With HSE, we obtain for the barium gallium oxide Ba2Ga2O5 (Imma) a formation energy of -2.3 eV per atom. Calculations on Al5P2AsSb2 (I-4m2) with mBEEF yield a formation energy of -0.5 eV per atom. Calculations on the Ba-Mg-Zn-Al compound Ba4MgZn3Al2 (Cm) with r2SCAN+SOC yield a formation energy of -0.2 eV per atom. With BEEF-vdW, we obtain for HfPtS2Se2 (P-3m1) a formation energy of -1.0 eV per atom. With r²SCAN, we obtain for Ni4GeSi (P4mm) a formation energy of -0.3 eV per atom. Calculations on KGeSb (P3m1) with RPA@r2SCAN yield a formation energy of -0.3 eV per atom. With LDA, we obtain for B8P5Sb3 (Pm) (remark: doubtful: it includes the strain energy of another functional's geometry) a formation energy of 0.0 eV per atom. With GGA-PBEsol, we obtain for CdGa2PbAs4 (I-42m) a formation energy of -0.1 eV per atom. Calculations on the Ta-Ir compound TaIr2 (Cmcm) with HSE (remark: doubtful: it includes the strain energy of another functional's geometry) yield a formation energy of -0.6 eV per atom. Calculations on VReSb4 (Cm) with PET-OMAD-S (machine-learned potential) yield a formation energy of 0.1 eV per atom. Calculations on W4GeSi7 (Pmm2) with SCAN (remark: doubtful: it includes the strain energy of another functional's geometry) yield a formation energy of -0.2 eV per atom. With r²SCAN, we obtain for Ba2AlAsO6 (Fm-3m) a formation energy of -2.5 eV per atom. With r²SCAN, we obtain for the copper manganese zirconium sulfide Cu2MnZrS4 (Fmm2) a formation energy of -1.0 eV per atom. With BEEF-vdW, we obtain for the mercury phosphide HgP2 (P6_3/mmc) (remark: doubtful: it relaxed to a cell whose proportions differ from the given one's by over 8%) a formation energy of 0.0 eV per atom. Calculations on CdZnGe2P4 (I-4) with PET-OMat-S (machine-learned potential) yield a formation energy of -0.2 eV per atom. With MACE-MPA-0 (machine-learned potential), we obtain for the hafnium titanium telluride HfTiTe4 (I-4m2) a formation energy of -0.6 eV per atom. With GGA-PBEsol, we obtain for Ba3SiSe5 (I4/mcm) a formation energy of -1.6 eV per atom. With r²SCAN, we obtain for CdCoNiPb (F-43m) a formation energy of 0.3 eV per atom. With optPBE-vdW, we obtain for the tantalum molybdenum arsenide TaMoAs2 (Imm2) a formation energy of -0.3 eV per atom. With r2SCAN+SOC, we obtain for V2MoRh (P4/mmm) a formation energy of -0.3 eV per atom. Calculations on Sn4Te4SeS (P2/m) with r²SCAN (remark: doubtful: it includes the strain energy of another functional's geometry) yield a formation energy of -0.3 eV per atom. With TM, we obtain for sodium aurate (C2/m) a formation energy of -0.8 eV per atom. With GGA-PBEsol, we obtain for the barium calcium zinc germanide BaCaZn2Ge2 (P-3m1) a formation energy of -0.5 eV per atom. With r²SCAN, we obtain for chalcopyrite copper aluminum ditelluride a formation energy of -0.4 eV per atom. Calculations on SnHg4Se2Te3 (R3m) with r²SCAN yield a formation energy of -0.1 eV per atom. Calculations on the tantalum ruthenium arsenide TaRuAs (F-43m) with SCAN+rVV10 yield a formation energy of -0.6 eV per atom. Calculations on Ca2Zn3CdSe2Te4 (C2) with GGA-PBEsol yield a formation energy of -0.8 eV per atom. Calculations on the cadmium tin selenide Cd3SnSe4 (I-42m) with HSE yield a formation energy of -0.6 eV per atom. Calculations on the Ru-Rh compound RuRh3 (Cmmm) with PET-MAD-S 1.6 (machine-learned potential) yield a formation energy of 0.0 eV per atom. Calculations on the actinium lanthanum thallium selenide AcLaTl2Se4 (P2/m) with MACE-MPA-0 (machine-learned potential) yield a formation energy of -1.5 eV per atom. With RPA@r2SCAN, we obtain for zinc germanium nitride (R3m) a formation energy of -0.1 eV per atom. Calculations on the Zr-Ni-Al compound ZrNi6Al (P4/mmm) with vdW-DF-cx (remark: doubtful: it includes the strain energy of another functional's geometry) yield a formation energy of -0.5 eV per atom.